compound & symmetry & system & functional & formation energy [eV per atom] & experiment \\
\hline
cesium hydroxide (CsOH) & Cmc2$_{1}$, orthorhombic & on the r2SCAN structure & RPA & -1.43 & CsOH (Cmcm): formation enthalpy = -416.2 kJ/mol (298.15 K) \\
D022 titanium trialuminide & - & - & RPBE & -0.39 & formation enthalpy = -142.3 kJ/mol (γ) \\